Simulation summary

1. polar Pca2₁ phase of HfO2 with 6.25 cat.% Al and compensating vacancies on 1.56% of O sites, (111) film, +2% epitaxial strain, one Hf30Al2O63 SQS supercell: HSE06 on r2SCAN+rVV10 geometries (remark: not checked against measurements) theoretical energy gap (counting any defect levels) 5.38 eV
2. gaseous AlMe3(PH3), name: trimethyl(phosphine)aluminium: ωB97X-D3(BJ) ZPVE 3.639 eV
3. gaseous In(O)H, name: hydridooxoindium: ωB97X-D3(BJ) In partial atomic charge (Hirshfeld) 0.64 e, O partial atomic charge (Hirshfeld) -0.56 e, H partial atomic charge (Hirshfeld) -0.08 e
4. underdense amorphous InGaZnO4 of density 4.75 g/cm³, O atom (bonded to 2 In and 1 Ga; 3.19 Å from the defect) at interstitial H (charge +1; as a hydroxyl; nearest metals Ga at 2.5 Å, In at 2.8 Å, In at 2.9 Å, In at 3.0 Å and In at 3.0 Å): DFT-r2SCAN (remark: such values missed their lab check; a learned potential made the glass; includes a lasting rearrangement of the glass) C_Q(¹⁷O) 4.76 MHz, EFG asymmetry parameter η 0.34
5. gas-phase reaction TaCl3 → TaCl2 + Cl: rev-vdW-DF2//PBE0-D3(BJ) (remark: a ground state's spin is unsure) reaction enthalpy Δ_rH at T = 298 K 479.3 kJ/mol
6. 4H-silicon carbide, Si-site Co, lowest formation energy configuration for each q: HSEsol (remark: the spin is unsure; not checked against measurements) lowest principal value of the defect elastic dipole, q = -1, Fermi energy at the valence-band maximum (expansion positive) 2.7 eV, elastic dipole P_mid (intermediate eigenvalue, positive for outward expansion of the crystal), charge -1, E_F = VBM 4.4 eV, maximum principal elastic dipole, charge -1, E_F − E_VBM = 0 (positive for expansion) 8.1 eV
7. clean (110) surface of tungsten, reaction Hf(MeCp)2Me(OMe) → C14H19HfO* + H* (by C-H scission; Hf(MeCp)2Me(OMe) = methoxo(methyl)bis(methylcyclopentadienyl)hafnium) at a full inhibitor layer of ethanol (bound by EtOH → C2H5O* + ½ H2; 6.7 per nm²), at a gas pressure of 10 Pa, in a 1.48 nm² simulation cell: transition-state theory on optB88-vdW//r2SCAN+rVV10 (remark: not checked against measurements; a product has no bond to the surface, and might desorb; an unconfirmed saddle; assumes that the H is carried off; its electronic state is in doubt; the inhibitors move aside, over an unknown barrier; with estimated vibrations) lg(r_net / s⁻¹) per site, competing pathways excluded, T = 150 °C -27.0, lg(r_net / s⁻¹) per site, competing pathways excluded, T = 250 °C -22.7, lg(r_net / s⁻¹) per site, competing pathways excluded, T = 350 °C -19.7
8. gas-phase dissociative ionization e⁻ + Ru(C2Me2)(CO)3 → Ru(C2Me2)(CO)2⁺ (rearranged) + CO + 2 e⁻, C2Me2: 2-butyne: ωB97M-V//ωB97X-D3(BJ) (remark: not checked against measurements; far from the other functionals) thermodynamic threshold (T = 0 K) 8.35 eV
9. gaseous BrCN, name: cyanogen bromide: B2GP-PLYP-D3(BJ)//ωB97X-D3(BJ) vertical ionization potential 11.88 eV, AIE 11.77 eV
10. amorphous multicomponent oxide with In, Ga and Zn cations in a mole ratio of 1:3:2, O atom (bonded to 2 Ga and 1 Zn; 3.23 Å from the defect) at interstitial H (charge -1; as a hydroxyl; nearest metals Zn at 2.4 Å, Zn at 2.5 Å, Ga at 2.5 Å, Zn at 2.8 Å and In at 3.1 Å): DFT-r2SCAN (remark: not checked against measurements; a learned potential made the glass; metals trap two of the electrons, and in HSE06 such forms are almost never as stable as charge +1; includes a lasting rearrangement of the glass; without the cell's charged background, about 0.2 eV higher per unit of positive charge; with the core hole its sign may differ) ΔE_B(O 1s, initial state) with respect to the pristine-film O average -0.34 eV, initial-state oxygen 1s core-electron binding energy minus that of the same atom without the defect -0.07 eV
11. indium zinc oxide (amorphous, 2 In per 1 Zn), O atom (bonded to 3 In and 1 Zn; 2.84 Å from the defect) at an O vacancy holding two H (charge +2; as one H on metal and a hydroxyl; the missing O was bonded to 4 In; nearest metals In at 2.1 Å, In at 2.2 Å, In at 2.7 Å, In at 3.1 Å and In at 3.5 Å): DFT-r2SCAN (remark: not checked against measurements; a learned potential made the glass; without the cell's charged background, about 0.2 eV higher per unit of positive charge; with the core hole its sign may differ) ΔE_B(O 1s, initial state) with respect to the pristine-film O average 0.13 eV, initial-state oxygen 1s core-electron binding energy minus that of the same atom without the defect 0.04 eV
12. AbA/CaC/AbA-stacked 3-layer WS2, planes listed from the bottom, A/B/C for anions, doped via symmetric top and back gates, Fermi-Dirac smearing of 300 K, atomic coordinates frozen: DFT (LDA) (remark: not checked against measurements; rough if the carriers fill a light pocket) electron chemical potential referenced to the valence band maximum (VBM) at a hole density p_2D = 3×10¹³ cm⁻² -100 meV, electron chemical potential referenced to the valence band maximum (VBM) at a hole density p_2D = 1×10¹³ cm⁻² -24 meV, electron chemical potential referenced to the valence band maximum (VBM) at a hole density p_2D = 0.3×10¹³ cm⁻² 20 meV, electron chemical potential referenced to the conduction band minimum (CBM) at n_2D = 0.3×10¹³ cm⁻² -72 meV, electron chemical potential referenced to the conduction band minimum (CBM) at n_2D = 1×10¹³ cm⁻² -39 meV, electron chemical potential referenced to the conduction band minimum (CBM) at n_2D = 3×10¹³ cm⁻² -3 meV
13. the reaction Ir(EtCp)(cod)* → Ir(cyclo[CCH2CH2CHCHCH2CH2CH])(EtCp)* + H* on Ir(111) precovered with 5.6 NH per nm², 1.61 nm² cell, cod: 1,5-cyclooctadiene: r2SCAN+rVV10//rev-vdW-DF2 (remark: the same calculation in rev-vdW-DF2 missed its lab check on clean surfaces' barriers; the layer has a lower arrangement that the search missed; the layer rearranges into a higher form than its reference, and a lower one may exist; the search may have missed a lower arrangement of the layer) activation barrier relative to the adsorbed reactant 1.18 eV
14. Sn4 cluster adsorbed on clean TiN(100), most stable structure located, not reacted with the substrate: RPBE (remark: the same calculation in r2SCAN+rVV10 missed its lab check) cluster binding energy per atom vs. separated adatoms on the surface (positive = bound) 0.32 eV, adatom detachment energy (one atom, final state an isolated adatom) 0.25 eV, per-atom atomization energy of the supported cluster, to free atoms and the bare surface 2.42 eV, energy to split into supported clusters of 2 and 2 atoms 0.26 eV
15. CHC adsorbed on Hf/N-terminated HfN(100): r2SCAN+rVV10//rev-vdW-DF2 (remark: the same calculation in rev-vdW-DF2 missed its lab check; the program warned about an electronic state) formation energy referenced to gas-phase CH4 and H2 3.15 eV
16. free pair of neutral sodium and tantalum atoms, lowest-lying state found, unrestricted orbitals: scalar-relativistic r2SCAN S² expectation value at an internuclear distance of 2 Å 6.13, S² expectation value at an internuclear distance of 2.2 Å 6.07, S² expectation value at an internuclear distance of 2.4 Å 6.07, S² expectation value at an internuclear distance of 2.6 Å 6.06
17. an isolated pair of neutral Zn and Re atoms, lowest electronic state found, classical scattering by the repulsive part of the potential, by centre-of-mass energy: scalar-relativistic PBE0 (remark: not checked against measurements) diffusion cross section at 100 eV 4.42 Å², diffusion cross section at 300 eV 2.82 Å², diffusion cross section at 1000 eV 1.62 Å², diffusion cross section at 3000 eV 0.916 Å²
18. free pair of neutral boron and phosphorus atoms, lowest-energy state found, with respect to the isolated atoms: scalar-relativistic LDA (remark: not checked against measurements) interaction energy at a separation of 0.07 Å 9747.4 eV, interaction energy at a separation of 0.1 Å 5792.5 eV, interaction energy at a separation of 0.125 Å 4073.0 eV, interaction energy at a separation of 0.15 Å 3012.5 eV, interaction energy at a separation of 0.2 Å 1832.2 eV, interaction energy at a separation of 0.25 Å 1212.2 eV
19. SiH2 adsorbed on Mo(111): optB88-vdW//rev-vdW-DF2 (remark: the same calculation in rev-vdW-DF2 missed its lab check) formation energy referenced to gas-phase SiH4 and H2 -2.04 eV
20. free pair of neutral hydrogen and lutetium atoms, lowest-energy state found, with respect to the isolated atoms: scalar-relativistic PBE0 (remark: not checked against measurements) interaction energy at a separation of 0.7 Å 40.93 eV, interaction energy at a separation of 0.8 Å 24.67 eV, interaction energy at a separation of 0.9 Å 15.01 eV, interaction energy at a separation of 1 Å 8.916 eV, interaction energy at a separation of 1.1 Å 4.881 eV, interaction energy at a separation of 1.2 Å 2.122 eV
21. Rh(cyclo[CCHCHCHCH])(cod) adsorbed on Rh(111), cod: 1,5-cyclooctadiene: r2SCAN+rVV10//rev-vdW-DF2 (remark: the same calculation in rev-vdW-DF2 missed its lab check; the slab's lower magnetic state isn't used) formation energy with Rh(s), CH4(g) and H2(g) as reference states 12.23 eV
22. intermediate in the gas-phase oxidative addition of H2 to PtCl2(CO) to give PtH2Cl2(CO), total spin 0, having both the existing and the new bonds: PW6B95-D3(BJ)//ωB97X-D3(BJ) (remark: not checked against measurements) ΔH_298 with respect to the isolated reactants -56.9 kJ/mol
23. indium zinc oxide (amorphous, 1 In per 3 Zn), In atom (with a share of the trapped electrons; neighbours O at 2.17, 2.22, 2.24 and 2.52 Å; nearest metal Zn at 2.82 Å; 1.39 Å from the defect) at an O vacancy (charge 0; the missing O was bonded to 2 In and 2 Zn; nearest metals In at 1.4 Å, Zn at 2.1 Å, In at 2.7 Å, Zn at 3.2 Å and Zn at 3.3 Å): LAK ΔSCF on r2SCAN geometries (remark: not checked against measurements; a learned potential made the glass; includes a lasting rearrangement of the glass) In 3d core-level shift (CLS) from the mean In binding energy in the pristine film -0.24 eV
24. O vacancy near the interface of Hf0.5Zr0.5O2 on SiO2 on Si(001), 0.9 Å into the amorphous Hf0.5Zr0.5O2 from interface 3, the second interface of SiO2 with Hf0.5Zr0.5O2, at a site bonded to 1 Si + 2 Zr, Fermi level at the VBM of Si, against O2 molecules: DFT-r2SCAN (remark: one site in one model; not checked against measurements) E^f (q = +1) 6.66 eV, E^f (q = 0) 6.09 eV, E^f (q = -1) 7.10 eV
25. amorphous multicomponent oxide with In, Ga and Zn cations in a mole ratio of 10:1:1, O atom (bonded to 3 In and 1 Ga; 2.68 Å from the defect) at interstitial H (charge -1; as H on metal; nearest metals In at 1.8 Å, In at 2.0 Å, Ga at 3.2 Å, In at 3.3 Å and Zn at 3.5 Å): DFT-r2SCAN (remark: not checked against measurements; a learned potential made the glass; usually not the lowest form at this charge; without the cell's charged background, about 0.2 eV higher per unit of positive charge; with the core hole its sign may differ) ΔE_B(O 1s, initial state) with respect to the pristine-film O average -0.11 eV, initial-state oxygen 1s core-electron binding energy minus that of the same atom without the defect -0.28 eV
26. indium gallium oxide (amorphous, 3 In per 1 Ga), O atom (neighbours Ga at 1.86 Å (which has 4 O), In at 2.09 Å (6 O), In at 2.15 Å (6 O); 3.41 Å from the defect) at an O vacancy (charge +2; the missing O was bonded to 3 In and 1 Ga; nearest metals In at 2.4 Å, In at 2.4 Å, In at 2.7 Å, Ga at 3.0 Å and Ga at 3.5 Å): DFT-r2SCAN (remark: not checked against measurements; a learned potential made the glass; includes a lasting rearrangement of the glass; without the cell's charged background, about 0.2 eV higher per unit of positive charge; with the core hole its sign may differ) ΔE_B(O 1s, initial state) with respect to the pristine-film O average -0.09 eV, initial-state oxygen 1s core-electron binding energy minus that of the same atom without the defect -0.72 eV
27. dissociative electron ionisation of an isolated SbCl2Br molecule giving neutral SbClBr, Cl⁺ and 2 outgoing electrons: PBE0-D3(BJ)//ωB97X-D3(BJ) (remark: not checked against measurements) thermodynamic threshold (T = 0 K) 16.29 eV
28. monoclinic ZrO2 [P21/c], interstitial O, in its lowest form at each charge: DFT-r2SCAN (remark: not checked against measurements) (+2/0) defect level above the top of the valence band 0.23 eV, shift per unit pressure of the (+2/0) defect level measured from the valence band edge, E_T − E_V 0 meV/GPa, pressure derivative of the (+2/0) level depth below the conduction-band minimum 1 meV/GPa
29. the gas-phase dissociation guan⁺ (rearranged) → (CH3)2CHNC(N(CH3)2)NC(CH3)2⁺ + H, parent molecule: the neutral radical of the N,N'-diisopropyl-2-dimethylamidoguanidinato ligand: ωB97M-V//ωB97X-D3(BJ) (remark: not checked against measurements) energy change on dissociation at 0 K 2.88 eV
30. otherwise H-covered Si(001)-2×1, band of the symmetric stretch of H bonded to B and Si (mixed with the antisymmetric stretch of H bonded to B and Si; one mode per cell) at the reacting site after the step B2H6(g) → BH3* + BH3(g) (at the two atoms of one dimer (bare Si and bare Ge)), 2.4 nm² cell: rev-vdW-DF2 (remark: not checked against measurements; the product may have lower forms) infrared intensity I_⊥ (per cell, field perpendicular to the surface plane) 9.2 km/mol
31. N on O's site in amorphous In-Ga-Zn oxide (In:Ga:Zn = 4:1:1), charge -1, as a nitride ion, with N bonded to In at 2.05 Å, In at 2.15 Å, In at 2.21 Å, In at 2.26 Å: DFT-r2SCAN (remark: a learned potential made the glass) maximum harmonic wavenumber ν̃_max of the defect atoms, host held fixed 711 cm⁻¹, net charge on that N (Bader partitioning) -1.49 e
32. *Al(C2H5)2F → *Al(C2H5)F + *C2H5 on the Al-terminated (110) facet of Al3Ta: harmonic transition-state theory on r2SCAN+rVV10//rev-vdW-DF2 (remark: the same calculation in rev-vdW-DF2 missed its lab check on barriers) log10 of the forward rate constant in s⁻¹ at 200 °C 10.1, log10 of the forward rate constant in s⁻¹ at 300 °C 10.8, log10 of the forward rate constant in s⁻¹ at 400 °C 11.4, log10(k_rev/s⁻¹) at 300 °C, per site at unit coverages 13.1, log10 of the reaction probability per gas-surface collision at 300 °C 0.0